Calculated properties

Compound, Symmetry, System, Method, Remark, Result
zinc-blende CdS, -, "Zn_i defect, μ_i = μ_i(pure element) for every species", HSE06, a lower state may be missing; not checked against measurements, midgap formation energy -0.06 eV; equilibrium charge state for a mid-gap Fermi level 2 e; E_form at the VBM (q = +2) -2.16 eV
NiSi, Pnma, "N hopping between interstitial positions, fastest direction: [100]", PBEsol + harmonic transition-state theory on rescaled r2SCAN geometries and vibrations, "not checked against measurements; one hop wasn't confirmed by a DFT saddle, so a barrier may be higher; reaching this path from the most stable site may cost more", base-10 logarithm of the diffusivity D (m²/s) at 100 °C -17.4; base-10 logarithm of the diffusivity D (m²/s) at 400 °C -12.7; base-10 logarithm of the diffusivity D (m²/s) at 800 °C -10.5; activation energy for diffusion from the Arrhenius slope at 400 °C 0.79 eV; base-10 logarithm of the Arrhenius prefactor for diffusion in m²/s at 400 °C -6.8
the gas-phase reaction [InI]2 → 2 InI, -, -, ωB97M(2)//PBE0-D3(BJ), -, ΔH_diss(298 K) 79.8 kJ mol⁻¹
amorphous In-Ga-Zn-O (In:Ga:Zn = 5:1:3), -, "O atom (bonded to 2 In, 1 Ga and 1 Zn; 2.66 Å from the defect) at an O vacancy holding one H (charge +1; as H on metal; the missing O was bonded to 1 Ga and 2 Zn; nearest metals Ga at 1.8 Å, Zn at 2.0 Å, Zn at 2.3 Å, Zn at 2.9 Å and Zn at 3.2 Å)", r2SCAN, "such values missed their lab check; a learned potential made the glass; the sign means little, as η is near 1", ¹⁷O quadrupole coupling C_Q (eQV_zz/h) 1.59 MHz; asymmetry η_Q of the quadrupole coupling tensor 0.99